Computed values

Crystal; Space group; Case; Method; Remark; Electron affinity (EA) [eV]; experiment
ordered WS1.5Se0.5; Cm; ultrathin sheet, 1 layer; r2SCAN; doubtful; 3.6; -
SnSi2Ge3(100); I-4m2; 8.1 Å film, hydrogen-capped; PBE0@PBE; -; 2.9; -
BiSbSe2Te; R3m; sheet, 3 layers; HSE06@PBE; -; 4.6; -
TlBiSeTe; R3m; (11-20) surface, 6.5 Å film; LDA; -; 4.4; -
Bi2Te2S; R3m; ultrathin sheet, 2 layers; LDA; doubtful; 4.3; -
chalcopyrite LiInTe2(110); I-42d; 13.8 Å film; PBEsol; -; 4.1; -
Ca2SnO4(010); Pbam; 14.5 Å film; PBEsol; -; 2.4; -
Li3Cl2I(100); I4/mmm; 11.6 Å film; HSEsol; -; 1.7; -
GeBiSbTe4; -; neutral Te vacancy (next to 3 Bi) in a sheet, 28-atom cell; PBEsol; doubtful; 4.4; -
2H-SnS2; P-3m1; sheet, 2 layers; HSE06@PBE; -; 5.0; SnS2 (P-3m1): electron affinity = 4.2 eV
4H-CdI2; -; ultrathin sheet, 3 layers; PBE+D3(BJ); -; 4.0; -
ordered In0.6Ga0.4P0.6As0.4(11-20); R3m; 6.1 Å film; LDA; -; 4.9; -
SrPbZrTiO6(100); I-4; 5.7 Å film; revPBE; -; 1.3; -
rock-salt ScN(001); Fm-3m; 11.3 Å film; PBE; -; 3.5; -
cubic CsO4Cl(001); -; 12.1 Å film; PBEsol; -; 1.5; -
SiP; -; neutral Si-on-P antisite (site 3 of 3) in a sheet, 36-atom cell; PBEsol; doubtful; 5.1; -
12R-PbI2; -; ultrathin sheet, 1 layer; LDA; -; 4.1; -
zinc-blende InSb(110); F-43m; 18.8 Å film; HSE03; -; 4.1; electron affinity = 4.59 eV (single crystal, (110) face, photoelectric threshold minus gap)
ordered Hf0.5Zr0.5PI0.75Cl0.25; -; ultrathin sheet; WC; doubtful; 4.3; -
CuPt-ordered Ga0.5Al0.5As(11-20); -; 10.2 Å film; PBE; -; 4.3; -
zinc-blende GaP(110); F-43m; 7.8 Å film; PBE; -; 4.1; electron affinity = 3.45 eV (single crystal, (110) face, cleaved surface, approximate preliminary value, photoemission)
antifluorite Li2Te(110); -; 11.5 Å film; PBE; -; 2.5; -
ordered GaSe0.5S0.5; R3m; ultrathin sheet, 1 layer; HSE06@PBE; doubtful; 3.4; -
GeSc2SeTe3(010); Imm2; 5.7 Å film; PBEsol; -; 4.1; -